Calculated properties

According to rev-vdW-DF2, RhCl(PF₃)₂ adsorbed on Rh(111) with an O precoverage of 10.2 nm⁻² (1.57 nm² cell) has a net QTAIM charge on the adsorbate of 0.18 e, a Δφ on adsorption of -0.40 eV and an upper end of the adsorbate's harmonic vibrational spectrum of 884 cm⁻¹. According to rev-vdW-DF2, CH<sub>3</sub>O adsorbed on Ru(0001) already carrying 5.9 Cl adatoms per square nanometre (1.02 nm² cell) has a net QTAIM charge on the adsorbate of -0.43 e, a Δφ on adsorption of -0.32 eV and an upper end of the adsorbate's harmonic vibrational spectrum of 3019 cm⁻¹. According to rev-vdW-DF2, atomic Cl adsorbed on Al/Ni-terminated NiAl(110) precovered with 12.8 H per nm² (0.94 nm² cell) has a net QTAIM charge on the adsorbate of -0.81 e, a Δφ on adsorption of 0.20 eV and an upper end of the adsorbate's harmonic vibrational spectrum of 223 cm⁻¹. At the r2SCAN+rVV10 level, MgCp2 adsorbed on fluorinated anatase TiO2(101), with 5.2 terminal F and 5.2 bridging F per nm² (coverage 0.86 per nm², intact) (remark: partly dissociated, with a bond stretched by over 18%; the gap nearly closes, so it's sensitive to the cell and method) shows a net atoms-in-molecules (Bader) charge on the adsorbate of 1.00 e, a change in vacuum level on adsorption of -1.35 eV and a magnitude of the net Hirshfeld spin moment on the adsorbate of 1.00 μB.